Calculations on the P(S) defect (site 6 of 8) in ordered Cd0.125Zn0.875S [Pm, monoclinic] (1 of 16 replaced) with r²SCAN+D4 (remark: doubtful) yield a total magnetic moment per cell of 0.333 μ_B and a largest single-site spin moment (m_max) of 0.114 μ_B. Calculations on the Ag(Sn) defect in strontium tin oxide [Imma, orthorhombic] (with 25% silver) with r²SCAN yield a total magnetic moment per cell of 0.997 μ_B and a largest single-site spin moment (m_max) of 0.375 μ_B. With SOGGA, we obtain for a neutral As vacancy in NpAsSe [P4/nmm] (24-atom cell) (remark: doubtful) a total magnetic moment per cell of 29.61 μ_B. Calculations on the Sn(V) defect in CsVCl6 [F-43m, cubic] (1 of 4 replaced) with SCAN (remark: doubtful: the moment doesn't fit the electron count, so bands are partly filled on this k-mesh) yield a total magnetic moment per cell of 0.616 μ_B and a largest single-site spin moment (m_max) of 0.057 μ_B. With MS1, we obtain for the V(Ti)[0] defect (site 3 of 3) in H2Ti6O13 [C2/m, monoclinic] (42-atom supercell) a total magnetic moment per cell of 2 μ_B and a largest single-site spin moment (m_max) of 0.623 μ_B. Calculations on the V(La)[0] defect in a sheet of LaH2Cl (72-atom supercell) with vdW-DF2 yield a total magnetic moment per cell of 1 μ_B and a largest single-site spin moment (m_max) of 0.090 μ_B. Calculations on the Nb(Sn) defect (site 2 of 2) in ordered Sn0.25Si0.25Ge0.5 [Pmc2_1, orthorhombic] (1 of 8 replaced) with LDA (remark: doubtful) yield a total magnetic moment per cell of 0.272 μ_B and a largest single-site spin moment (m_max) of 0.174 μ_B. With GGA-PBEsol, we obtain for the Hf(Zn) defect in zinc monoxide [F-43m, cubic] (1 of 16 replaced) (remark: doubtful: the moment doesn't fit the electron count, so bands are partly filled on this k-mesh) a total magnetic moment per cell of 0.546 μ_B and a largest single-site spin moment (m_max) of 0.013 μ_B. Calculations on the V(Ru)[0] defect in Mg2RuH6 [Fm-3m, cubic] (72-atom supercell) with r²SCAN yield a total magnetic moment per cell of 2 μ_B and a largest single-site spin moment (m_max) of 0.134 μ_B. With OFR2, we obtain for the Zn(Al) defect in Mn2CoAl [F-43m, cubic] (with 25% zinc) (remark: doubtful: the run may have ended in a false, metastable or unconverged electronic or spin state) a total magnetic moment per cell of 31 μ_B and a largest single-site spin moment (m_max) of 3.464 μ_B. Calculations on the V(Br)[0] defect in Cs2ZrCl4Br2 [C2/m, monoclinic] (36-atom supercell) with r²SCAN+rVV10 yield a total magnetic moment per cell of 1 μ_B and a largest single-site spin moment (m_max) of 0.495 μ_B. With r²SCAN, we obtain for the Mn(Fe) defect in L12-ordered Fe3Pt (1 of 24 replaced) a total magnetic moment per cell of 75.67 μ_B. With r²SCAN, we obtain for the V(As)[0] defect (4-fold site) in KMg2Cd2As3 [R-3m, rhombohedral] (32-atom supercell) (remark: doubtful: the moment doesn't fit the electron count, so bands are partly filled on this k-mesh) a total magnetic moment per cell of 0.556 μ_B and a largest single-site spin moment (m_max) of 0.043 μ_B. Calculations on the Cu(i)[0] defect in YSc2AlO6 [R3, rhombohedral] (40-atom supercell) with r²SCAN+D3(BJ)-ATM yield a total magnetic moment per cell of 1 μ_B and a largest single-site spin moment (m_max) of 0.211 μ_B. Calculations on the F(i)[0] defect in KLiRhF6 [P312, trigonal] (27-atom supercell) with TASK yield a total magnetic moment per cell of 4 μ_B and a largest single-site spin moment (m_max) of 0.950 μ_B. Calculations on the Ti(Y) defect in double perovskite Ba2YSbO6 (1 of 4 replaced) with GGA-PBEsol yield a total magnetic moment per cell of 1 μ_B and a largest single-site spin moment (m_max) of 0.721 μ_B.